First-principles data

r2SCAN gives the 4H-SiC/a-Ga₀.₈Ba₀.₂O₁.₄ interface (remark: a learned potential made the glass) an insulator density of 4.841 g/cm³ and a gate dielectric optical permittivity ε_opt of 3.174.
r2SCAN+rVV10 gives Ru(0001)/Ta-terminated TaN(0001) (tungsten carbide type) a separation work of 6.11 J m⁻², a work of adhesion W_ad (at most 2γ_metal) of 6.11 J m⁻², a contact angle (CA) of 28 deg and an interfacial distance of 2.34 Å.
r2SCAN+rVV10 predicts that a tetragonal AlInP₂(112) [zincblende (110)]/cubic ZnGa₂O₄(110) stack has an ideal work of separation (W_sep) of 1.53 J m⁻², a minimum distance across the interface d_min of 1.81 Å and an interfacial dipole shift of 0.01 eV.
r2SCAN+rVV10 predicts that an orthorhombic NiSb₂(010)/hexagonal LaCu₂(0001) stack has an ideal work of separation (W_sep) of 2.08 J m⁻², a minimum distance across the interface d_min of 2.93 Å and a work function of the film minus that of the substrate of 2.00 eV.
r2SCAN+rVV10 with HSE06 band edges predicts that an orthorhombic RuAl₂(101)/orthorhombic AlGaN₂(100) [wurtzite (11-20)] junction has a barrier height for holes going from the film to the substrate of 2.35 eV and a barrier height for electrons going from the substrate to the film of -1.44 eV.
r2SCAN+rVV10 with HSE06 band edges predicts that Cmc21 BaZnF4(010) on I-42d CuBS2(110) has a barrier height for holes going from the film to the substrate of -2.99 eV and a barrier height for electrons going from the substrate to the film of 1.44 eV.
a dielectric-dependent hybrid + SOC gives β-Al1.5In0.5O3/β-AlGaO3 on β-Ga2O3(001) (remark: this method failed a lab check: barrier for holes) a barrier height for holes going from the first layer to the second layer of -0.143 eV.
r2SCAN with HSE06 band edges predicts that a V₃Rh/GaAs(100) stack (remark: this method failed its lab check) has an n-type Schottky barrier of 0.71 eV and a p-type Schottky barrier of 0.51 eV.
r2SCAN+rVV10 with HSE06 band edges predicts that I4/mmm Ba3In2O6(001) on Fm-3m HfO2(111) has a barrier height for holes going from the film to the substrate of -0.14 eV and a barrier height for electrons going from the substrate to the film of -3.45 eV.
r2SCAN with HSE06 band edges predicts that a CaSi/ZnS(110) stack (remark: this method failed a lab check: a barrier's change between two contacts on one III–V crystal; this method failed a lab check: a barrier's change between two nitrides or other such compounds on Si or Ge) has an n-type Schottky barrier of 0.88 eV and a p-type Schottky barrier of 2.47 eV.
r2SCAN+rVV10 with HSE06 band edges gives a monoclinic Nb₂O₅(100)/orthorhombic RuAl₂(001) junction a barrier height for holes going from the film to the substrate of -3.88 eV and a barrier height for electrons going from the substrate to the film of -0.37 eV.
r2SCAN+rVV10 with HSE06 band edges predicts that a trigonal La₂O₂Se(01-11)/orthorhombic Cu₃PSe₄(010) junction has a barrier height for holes going from the film to the substrate of -0.39 eV and a barrier height for electrons going from the substrate to the film of 1.80 eV.